SnHf₂Pb₃O₉ (Pm) / r2SCAN / mean radius of the first coordination shell around the hafnium site 2.068 angstrom
HfSi₃C₂Ge₂ (Pm) / PBE / mean radius of the first coordination shell around the hafnium site 2.315 angstrom
Hf₃GeO₈ (Cm) / PBE / mean radius of the first coordination shell around the hafnium site 2.060 angstrom
Hf₂ZrPb₃O₉ (Cm) / PBEsol / mean radius of the first coordination shell around the hafnium site 2.080 angstrom